## H₂(ads) → 2 H(ads) on Si-terminated tetragonal WSi₂(112), N precoverage 9.6 nm⁻², 1.24 nm² cell
rev-vdW-DF2 results
remark: this method missed its lab check on clean surfaces' barriers; the surface itself rearranges; the layer has a lower arrangement that the search missed; counts from the reactant's rearranged layer; the top may be too high, as its layer is in a higher form than the reactant's; may include a further rebuilding of the surface
E_TS − E(separately adsorbed products): 3.94 eV

## the reaction SiH3CH3* → SiH2CH3* + H* on Ru/Si-terminated CsCl-type RuSi(110) precovered with 3.1 PF3 per nm², 0.97 nm² cell
r2SCAN+rVV10//rev-vdW-DF2 results
remark: the same calculation in rev-vdW-DF2 missed its lab check on clean surfaces' barriers
E_TS − E(separately adsorbed products): 0.47 eV
apparent activation energy relative to the gas-phase reactant: -1.18 eV
change in transition-state energy from the clean surface, with both energies relative to the gas: 0.23 eV

## elementary step SiH₂I₂* → SiHI₂* + H* on the Co/Si-terminated CoSi(100) surface precovered by 1.3 iPr-amd nm⁻², 1.56 nm² cell, iPr-amd: N,N'-diisopropylacetamidinate
r2SCAN+rVV10//rev-vdW-DF2 results
remark: the same calculation in rev-vdW-DF2 missed its lab check on clean surfaces' barriers; a bond is so stretched that an adsorbate may be little more than its pieces; the slab's lower magnetic state isn't used
E_TS − E(separately adsorbed products): 0.76 eV

## CH₃CH₂I(ads) → CH₂CH₂I(ads) + H(ads) on acetylacetonate-covered Rh(111) (1.9 ligands/nm²), 1.57 nm² cell, acac: acetylacetonate
optB88-vdW//rev-vdW-DF2 results
remark: the same calculation in rev-vdW-DF2 missed its lab check on clean surfaces' barriers; an adsorbed state may be short-lived
E_TS − E(separately adsorbed products): 0.63 eV

## the reaction AlH(CH3)2* → AlH(CH3)* + CH3* on Al/Ni-terminated NiAl(110) precovered with 3.0 (EtCp) per nm², 1.64 nm² cell
optB88-vdW//rev-vdW-DF2 results
remark: the same calculation in rev-vdW-DF2 missed its lab check on clean surfaces' barriers; an adsorbed state may be short-lived; the saddle has no imaginary mode on a rigid slab
E_TS − E(separately adsorbed products): 0.02 eV

## loss of one H atom from adsorbed H₂O to the Ir(111) surface, leaving OH* and H*, at a CO precoverage of 7.8 per nm², 1.03 nm² cell
RPBE//rev-vdW-DF2 results
remark: the layer rearranges into a higher form than its reference, and a lower one may exist
E_TS − E(separately adsorbed products): 0.51 eV
apparent activation energy relative to the gas-phase reactant: 1.39 eV

## the reaction SiH3CH3* → SiH2CH3* + H* on Si-terminated PtSi(011) (axes b < a < c) precovered with 7.6 F per nm², 1.58 nm² cell
RPBE//rev-vdW-DF2 results
remark: the surface itself rearranges; the layer rearranges into a lower form than its reference; an adsorbed state may be short-lived; the layer has a lower arrangement that the search missed; the saddle has no imaginary mode on a rigid slab; counts from the reactant's rearranged layer; the top may be too high, as its layer is in a higher form than the reactant's; may include a further rebuilding of the surface
E_TS − E(separately adsorbed products): 0.50 eV